Computed values

r2SCAN meta-GGA run on Ti3Ni4Sb4 (#121) finished: density = 7.16 g/cm³, cohesive energy = 4.52 eV/atom
r2SCAN meta-GGA run on LiAu2Ga (#123) finished: density = 12.32 g/cm³, energy above competing phases = 84 meV/atom, cohesive energy = 3.15 eV/atom, states at Fermi level = 0.29 per eV per atom